Computed values

PBE gives Co3PtSi4 [#146] an atomic volume of 11.8 Å^3/atom.